{"formula": "GaSe", "case": "Sn substituting for Ga in a sheet, 1 in 18", "xc": "HSE06+D3(BJ)", "ionization potential [eV]": 4.00}
{"formula": "(0 1 0)-oriented SnGeO4 surface", "sg": "No. 65", "case": "9.8 Å film", "xc": "DFT (PBE)", "ionization potential [eV]": 7.35}
{"formula": "zinc-blende GaAs", "sg": "F-43m", "case": "(110) surface, 14.1 Å film", "xc": "DFT (PBEsol)", "ionization potential [eV]": 4.93, "expt.": "ionisation energy 5.56 eV (single crystal, (110) face, cleaved surface, photoelectric yield)"}
{"formula": "(0 0 1)-oriented Sc2InN3 surface", "sg": "No. 71", "case": "14.4 Å film", "xc": "DFT-LDA", "ionization potential [eV]": 4.07}